Computed values

BaSbO3 (C2/m), +2.25% uniaxial strain along [001]; r²SCAN (remark: doubtful); orientationally averaged effective hole mass (harmonic average) 0.631 m0
HgZn4Te5 (R3m); WC; orientationally averaged effective hole mass (harmonic average) 0.170 m0
PbTaNbV₂O₁₁ (R3m); TASK; orientationally averaged effective hole mass (harmonic average) 2.114 m0
ordered MoOI₀.₅Cl₃.₅ (P1), -0.75% biaxial strain in the (100) plane; r2SCAN+rVV10 (remark: doubtful); orientationally averaged effective hole mass (harmonic average) 2.767 m0
Bi₂SO₅ (P1), at 7.5 GPa; vdW-DF-cx; orientationally averaged effective hole mass (harmonic average) 1.070 m0
Ca₂NbIrO₆ (Fm3̄m); GGA-PBEsol (remark: doubtful); orientationally averaged effective hole mass (harmonic average) 1.389 m0
Al₂B₄SbPAs₄ (Cm); r2SCAN+rVV10; orientationally averaged effective hole mass (harmonic average) 0.244 m0
zinc-blende Si₀.₅Ge₀.₅ (F4̄3m), +2% uniaxial strain along [001], other dimensions held; OFR2; orientationally averaged effective hole mass (harmonic average) 0.157 m0; strain energy per atom 3.176 meV/atom; stress along the uniaxial loading direction (positive for tension) 2.765 GPa
BaCaMg4Bi4 (Cmme); r2SCAN+D3(BJ); orientationally averaged effective hole mass (harmonic average) 0.265 m0
ordered PbMg₀.₅Zn₀.₅Te₂ (Pm); TASK; orientationally averaged effective hole mass (harmonic average) 0.539 m0
C₉H₅N (P1̄), +3% biaxial strain in the (010) plane; r2SCAN+D3(BJ) (remark: doubtful: the cell may not be fully relaxed); orientationally averaged effective hole mass (harmonic average) 3.364 m0
Au₃VSSe₃ (R3m); GGA-PBEsol; orientationally averaged effective hole mass (harmonic average) 0.387 m0; Voigt–Reuss–Hill shear modulus 16.56 GPa; Hill-averaged Young's modulus 43.31 GPa; stiffness matrix element C11 56.90 GPa; stiffness matrix element C12 24.24 GPa